{"compound": "In–O bond-breaking reaction of the In2O3 model cluster In(OH)2(H2O)-OIn(OH)2(H2O) with AcOH in water", "system": "1 M etchant, 3 more waters treated explicitly, bond from the metal to the incoming group forms first", "method": "PBE0-D3(BJ)/SMD//B3LYP-D4", "remark": "this method missed its lab check; includes the metal's uptake of water; the metal may hold too few waters; forms with a further bridge, which can be much lower, were left out", "Gibbs energy of the reactant complex relative to the separated reactants (25 °C) [kJ/mol]": -59.6, "Gibbs energy of the first intermediate relative to the separated reactants (with the bond whole and a new group other than water on the metal, 25 °C) [kJ/mol]": -77.7, "Gibbs energy of the second transition state relative to the separated reactants (In-O forms, 25 °C) [kJ/mol]": -48.5, "Gibbs energy of the second intermediate relative to the separated reactants (with the bond whole and a new group other than water on the metal, 25 °C) [kJ/mol]": -80.0, "Gibbs energy of the third transition state relative to the separated reactants (In-O breaks, 25 °C) [kJ/mol]": -44.1}
{"compound": "HO2⁻ cleavage of the Si–N bond in Si(NHSiH3)2(OH)–NHSiH3 (Si3N4 cluster model) in aqueous solution, without O–O bond scission", "system": "1 M etchant, 3 more waters treated explicitly, associative channel", "method": "r²SCAN-D4/SMD//B3LYP-D4", "remark": "this method missed its lab check", "Gibbs energy of the reactant complex relative to the separated reactants (25 °C) [kJ/mol]": -13.1, "Gibbs energy of the first transition state relative to the separated reactants (Si-O forms, 25 °C) [kJ/mol]": 29.4, "Gibbs energy of the first intermediate relative to the separated reactants (adduct, 25 °C) [kJ/mol]": 19.1, "Gibbs energy of the second transition state relative to the separated reactants (H transfer, 25 °C) [kJ/mol]": 33.8, "Gibbs energy of the second intermediate relative to the separated reactants (adduct, 25 °C) [kJ/mol]": 27.6, "Gibbs energy of the third intermediate relative to the separated reactants (adduct, 25 °C) [kJ/mol]": 25.5}